formula & symmetry & case & method & remark & result \\
\hline
amorphous gallium-zinc oxide (1:5 Ga:Zn) & - & O atom (of a hydroxyl; neighbours Zn at 1.94 Å (which has 4 O), Zn at 2.01 Å (4 O), Zn at 2.10 Å (4 O); H at 0.994 Å; 0.99 Å from the defect) at interstitial H (charge +1; as a hydroxyl; nearest metals Zn at 2.5 Å, Ga at 2.5 Å, Zn at 2.5 Å, Zn at 2.6 Å and Zn at 2.7 Å) & r²SCAN with half a core hole & such values missed their lab check; a learned potential made the glass & shift in the O K-edge absorption threshold with respect to the same atom without the defect 2.12 eV; O K-edge XAS centroid shift vs. the same atom in the defect-free structure 1.49 eV \\
monoclinic HfO$_2$ & P2$_1$/c & vanadium dopant on a hafnium site, charge +2, spin 1/2, about C1 symmetry, nucleus: V with 6 O at 1.73 to 2.25 Å, part of the defect, 2.85 Å from the atom with the most spin & DD-PBE0 on HSE06 geometries & not checked against measurements; a lower, rearranged state exists & eQV_zz/h (⁵¹V) -3.08 MHz \\
zinc-blende GaAs & F-43m & vacancy of As next to interstitial H, charge +2, C3v symmetry, local vibrational mode: the 2nd highest of 2, a bend or wag of H across its bond to Ga, 2-fold degenerate & r²SCAN & - & fractional contribution of the defect's hydrogen atom to the kinetic energy of the mode 0.97 \\
3C-SiC & - & missing carbon atom, spin-polarized, total moment 1 μB at charge state +1 and 0 μB at charge state 0 & DD-r²SCAN & - & E(0/+) - E$_{VBM}$ 2.06 eV; E$_{CBM}$ - E(0/+) 0.54 eV \\
2H-AlN & - & titanium dopant on an aluminum site, charge 0, spin 1/2, about Cs symmetry, nucleus: N with 3 Al at 1.86 to 1.88 Å and 1 Ti at 2.00 Å, 2.0 Å from the atom with the most spin, mean of 2 alike & r²SCAN on HSE06 geometries & in a test radical the isotropic part was over 25% off the all-electron value & a$_{iso}$(¹⁴N) -1.32 MHz; ¹⁴N anisotropic hyperfine constant b (A∥ = a + 2b) 1.10 MHz \\
a parallel bilayer of MoSi2N4 in AbBcBbA BcCaCcB stacking & - & at -2% biaxial strain, sites lettered from the bottom, anions in capitals & rev-vdW-DF2 with spin-orbit coupling & not checked against measurements & calculated energy band gap 2.12 eV \\
gaseous AsMe2(tBu) & - & name: (tert-butyl)dimethylarsine & ωB97X-D3(BJ) & - & length of the shortest bond between central As and ligand C 1.957 Å; maximum centre-to-ligand As–C distance 1.989 Å; smallest carbon–arsenic–carbon angle 97 degrees; largest ∠C–As–C 101 degrees \\
hydroxylated (001) surface of monoclinic ZrO$_2$ with 7.5 bridging OH groups per nm² & - & Hf atom (in C4H13HfN2O; bonded to 2 N and O, and to 3 O of the surface) of the adsorbed product of the step O-Hf(NMe2)3* + H2O → O-Hf(NMe2)2(OH)* + HNMe2 (earlier: Hf(NMe2)4 binds at O-H and loses NMe2 as HNMe2), adsorbed at an areal density of 0.93/nm² & PBEsol ΔSCF on r²SCAN+rVV10 geometries & its lab check passed, but had no case like this; its calibration, in a metal, may not carry over; the product may have lower forms; less sure for a transition metal in a compound & Hf 4f7/2 core-level binding energy (CLBE, from the surface's pre-adsorption vacuum level, aligned to one measured peak) 20.30 eV \\
bare β-Ga$_2$O$_3$(010) & - & ordered monolayer of the phosphonic acid C6H7O3P (R-PO(OH)2 → RPO3H* + H*, R = phenyl, H* on a surface anion), molecular coverage 1.46 nm⁻², 1 per periodic cell & rev-vdW-DF2 & this kind of calculation missed its lab check; such changes were mostly too negative; protons moved, so the layer isn't quite the equation's product & Φ$_{coated}$ − Φ$_{uncoated}$ (step in E$_{vac}$ at zero band bending) 0.68 eV \\
low-cristobalite SiO$_2$(101) (single-silanol coverage: 4.9 nm⁻²) & - & band of the rock of CH3 bonded to N (the 3rd highest in wavenumber of 3 such; 2 modes per cell) at the reacting site after the step O-H* + Mo(NtBu)2(NMe2)2 → O-Mo(NtBu)2(NMe2)* + HNMe2, cell area 1.6 nm² & rev-vdW-DF2 & not checked against measurements; the product may have lower forms & infrared intensity per cell for polarization perpendicular to the surface 150 km/mol \\
Sr-doped polar orthorhombic Hf$_{0.5}$Zr$_{0.5}$O$_2$ (Pca2₁) with Sr on 3.12% of cation sites and charge-compensating vacancies on 1.56% of O sites & - & (111) layer, -3% biaxial strain, one quasi-random Zr$_{16}$Hf$_{15}$SrO$_{63}$ structure, lowest polarization-inversion path found with no constraint on the path, 32 formula units & r²SCAN & not checked against measurements & polarization reversal barrier 23.3 meV per formula unit \\
W & Im$\bar{3}$m & magnesium atoms randomly occupying tungsten lattice sites, 12.0 for every 100 atomic sites of the perfect crystal & PBEsol & - & closest Mg···Mg contact 2.70 Å; d$_{min}$(Mg–W) 2.71 Å; closest W···W contact 2.57 Å \\